{"formula": "TbTh3", "sg": "Pm-3m", "case": "(110) surface", "xc": "r2SCAN meta-GGA", "surface formation energy [J/m^2]": 1.18}
{"formula": "AuCsSnTe3", "sg": "C2/m", "xc": "r²SCAN+rVV10", "average volume per atom [Å^3/atom]": 39.0}